Task: estimate the r2SCAN result for Cd2Hg2SeTe3 (Pmm2).
Answer: lattice parameter along the a axis 4.577 Å, b lattice parameter 9.150 Å and unit-cell parameter c 6.439 Å

Task: estimate the PET-MAD-S 1.6 (machine-learned potential) result for Sr3YPd4 (Cm).
Answer: heat of formation -0.67 eV/atom

Q: What does r2SCAN+SOC give for the GeSiC2 (100) surface (Ama2) (10.6 Å thick) (remark: doubtful: it includes the strain energy of another functional's geometry)?
A: The specific surface energy is -0.20 J/m2.

Q: What does r2SCAN give for the InAl2B2As5 (11-20) surface (R3m) (5.7 Å thick)?
A: The E_vac − E_CBM is 4.25 eV.

Q: What does r2SCAN give for Ca2Ru2BC (P4mm) (remark: doubtful)?
A: The ν_VRH is 0.140.

Q: What does r2SCAN+rVV10 give for Rh_Co in MgLa2CoO6 (R-3) (substituted fraction x = 1/4)?
A: The energy of substitution is 1.10 eV.

Q: What does PBEsol give for neutral Pd_Al in Pt2Pd5Al (Pbam) (supercell of 32 atoms)?
A: The mean density of states in a window of roughly ±0.4 eV centred on EF is 1.159 states/eV per atom.

Q: What does HSE06 give for a neutral Al-on-Y antisite (11-fold site) in Y6Ga2Al (P-62m) (27-atom cell, from the pure elements) (remark: doubtful: it includes the strain energy of another functional's geometry)?
A: The formation enthalpy is 0.46 eV.

Task: estimate the HSE06 result for neutral V_Si (site 1 of 3) in Ge2Si3C5 (Imm2) (supercell size: 50 atoms, reference: pure elements) (remark: doubtful: it includes the strain energy of another functional's geometry).
Answer: formation enthalpy 7.23 eV

Task: estimate the PBEsol result for Ta3Mo4 (I4/mmm).
Answer: mean density of states in a window of roughly ±0.2 eV centred on EF 0.511 states/eV per atom, GH 104.1 GPa, VRH Young's modulus 275.3 GPa, second-order elastic constant C11 447.4 GPa, second-order elastic constant C12 158.1 GPa and second-order elastic constant C13 167.2 GPa

Q: What does BEEF-vdW give for the Ba2Cu2Cd2S5 (100) surface (C2/m) (13.2 Å thick) (remark: doubtful: it includes the strain energy of another functional's geometry)?
A: The specific surface energy is 0.50 J/m2.

Task: estimate the PBEsol result for the LaCO (010) surface (C2/m) (4.0 Å thick).
Answer: IP 4.94 eV

Task: estimate the r2SCAN result for the (010) surface of Hf6CN5 (Cmmm) (13.6 Å film).
Answer: mean distance to the closest neighbouring atom 2.221 Å, film thickness (nucleus to nucleus) 11.51 Å and smallest interatomic separation 2.113 Å

Task: estimate the PET-OMat-S (machine-learned potential) result for Sc4InC2S (P-6m2).
Answer: GH 57.99 GPa, VRH Young's modulus 142.7 GPa, second-order elastic constant C11 196.8 GPa, second-order elastic constant C12 55.84 GPa, second-order elastic constant C13 32.84 GPa and second-order elastic constant C33 164.0 GPa

Q: What does HSE06 give for the (110) surface of ZrTiPd2 (P4/mmm) (6.5 Å film)?
A: The calculated Eg is 0.00 eV.

Q: What does PBEsol give for MnFe3Ni (R3m) (remark: doubtful)?
A: The net spin moment is 0.10 μ_B/atom.

Task: estimate the HISS result for the Ge5S2SeTe2 (010) surface (Cm) (7.9 Å thick) (remark: doubtful: it includes the strain energy of another functional's geometry).
Answer: specific surface energy 0.09 J/m2

Q: What does HSE06 give for neutral Cu_i in CuHgInTe3 (Cm) (supercell of 36 atoms)?
A: The calculated widest band gap in the vicinity of the Fermi level is 0.339 eV and the calculated occupied-unoccupied gap is 0.000 eV.

Q: What does r2SCAN give for the Y2RuNi (110) surface (P4/mmm) (7.1 Å thick)?
A: The mean density of states in a window of roughly ±0.2 eV centred on EF is 0.874 states/eV per atom.

Q: What does PET-OMat-S (machine-learned potential) give for the TiPd2In (11-20) surface (P63/mmc) (8.7 Å thick)?
A: The specific surface energy is 1.32 J/m2.

Task: estimate the TASK result for P_Te (site 1 of 2) in Al2Te2BrI (Cm) (substituted fraction x = 1/12).
Answer: calculated widest band gap in the vicinity of the Fermi level 3.109 eV and calculated occupied-unoccupied gap 0.000 eV

Q: What does HSE06 give for the (110) surface of MnP-type WP (Pnma) (4.2 Å film)?
A: The mean density of states in a window of roughly ±0.2 eV centred on EF is 0.342 states/eV per atom.

Q: What does HSE06 give for K3Ag3SbAs (R3m)?
A: The GH is 9.24 GPa, the VRH Young's modulus is 24.22 GPa, the energy relative to the composition-weighted average of K3Ag3Sb2 and K3Ag3As2 in their R-3m forms is 3.585 meV/atom, the ν_VRH is 0.310, the longitudinal sound speed in the polycrystalline material is 2.778 km s⁻¹ and the S-wave velocity of the polycrystalline material is 1.456 km s⁻¹.

Q: What does r2SCAN give for Sr2Ca3Pd2 (P-1)?
A: The V/N is 32.7 Å³/atom.